crystal	space group	method	ΔE$_{f}$ [eV per atom]
HfThN$_{2}$Te	I4mm	HSE06	-1.7